DFT results

BEEF-vdW run on Au2LaZn2 in I4/mmm (remark: doubtful: it includes the strain energy of another functional's geometry) finished: ΔH_f = -0.5 eV atom⁻¹
r2SCAN run on calcium-intercalated graphite (C6Ca), (10-10) surface, 5.0 Å thick film (remark: doubtful) finished: work function Φ = 3.4 eV
LDA run on AgO2Tl in R-3m finished: theoretical bandgap energy = 0.0 eV
r2SCAN+SOC run on AgSn in P6_3/mmc finished: volume per atom = 23 Å³/atom
LDA run on AlAu in Pnma, (100) surface, 9.3 Å thick film (remark: doubtful) finished: mean density of states in a window of roughly ±0.2 eV centred on E_F = 0.409 states/eV per atom
HSE06 run on C3OZr4 in Cmmm finished: theoretical bandgap energy = 0.0 eV
r2SCAN run on AgCaGa4 in C2/m finished: volume per atom = 20 Å³/atom
HSE06 run on Ga2LaY in P4/mmm, Cd substituting for Ga, substituted fraction x = 1/16 finished: mean density of states in a window of roughly ±0.4 eV centred on E_F = 0.423 states/eV per atom
PBEsol run on SnSi7 in P21/m, neutral F interstitial, 32-atom cell, Si-rich finished: E_f = -2.3 eV
rMGGAC run on Mg2Rh2Sr in P4/mbm, (100) surface, 11.6 Å thick film finished: theoretical bandgap energy = 0.0 eV
PBEsol run on HfSiTe in P4/nmm finished: mean density of states in a window of roughly ±0.4 eV centred on E_F = 0.206 states/eV per atom
r2SCAN run on Ca2GeRhSn in C2/m, (010) surface, 6.6 Å thick film finished: nearest-neighbor distance averaged over all atoms = 2.697 Å, z_max − z_min of the slab's atomic positions = 5.149 Å, shortest interatomic distance = 2.356 Å